HSE run on Ag3ZnAl6 (P-3m1, #164), neutral antisite aluminum on the silver sublattice (Al_{Ag}) (site 2 of 2), 40-atom simulation cell, with respect to the elemental phases (remark: doubtful: it includes the strain energy of another functional's geometry) finished: formation energy = 0.54 eV
r2SCAN+SOC run on vanadium aluminium carbide MAX phase, iridium-for-vanadium substitution (Ir_{V}), 1-in-16 replacement finished: density of states within about 0.4 eV of the Fermi level = 0.544 states/eV per atom
rev-vdW-DF2 run on BaCaCuAl (R3m, #160), neutral vacant aluminum site (Va_{Al}), 28-atom simulation cell, with respect to the elemental phases (remark: doubtful: it includes the strain energy of another functional's geometry) finished: formation energy = 1.09 eV
HISS run on CaScHf2N4(110) (Imma, #74), 11.4 Å thick layer (remark: doubtful) finished: work function = 1.52 eV
HSE run on CsKCd2Sb2 (P-3m1, #164), neutral vacant antimony site (Va_{Sb}), 24-atom host supercell (remark: doubtful: the moment doesn't fit the electron count, so bands are partly filled on this k-mesh) finished: computed gap between filled and empty levels = 0.000 eV, net spin moment of the cell = 0.500 μB, largest spin moment on one atom = 0.029 μB
HISS run on Sr2Ag2In(101) (P4/mbm, #127), 9.4 Å thick layer finished: work function = 2.71 eV
r2SCAN+rVV10+SOC run on Ir2NiCu2Al3 (Cmm2, #35), neutral vacant copper site (Va_{Cu}), 32-atom simulation cell, with respect to the elemental phases (remark: doubtful: it includes the strain energy of another functional's geometry) finished: formation energy = 1.17 eV
r²SCAN run on Sc6SiSe3S2 (C2/m, #12), titanium-for-scandium substitution (Ti_{Sc}) (site 2 of 2), 1-in-18 replacement finished: substitution energy = 1.44 eV
HISS run on ScAg4 (I4/m), Pb substituting for Ag, 6.25% Pb finished: density of states within about 0.4 eV of the Fermi level = 0.261 states/eV per atom
HISS run on SiBiTe3, neutral vacant tellurium site (Va_{Te}) in a sheet, 30-atom host supercell finished: computed widest gap near the Fermi level = 1.575 eV, computed gap between filled and empty levels = 1.575 eV
HSE run on Ba2PdCuAl6 (R-3m, #166), neutral antisite aluminum on the copper sublattice (Al_{Cu}), 40-atom simulation cell, with respect to the elemental phases (remark: doubtful: it includes the strain energy of another functional's geometry) finished: formation energy = 0.11 eV
GGA-PBEsol run on MnFe2CoPt2 (P4mm, #99) (remark: doubtful) finished: formation energy = -0.04 eV per atom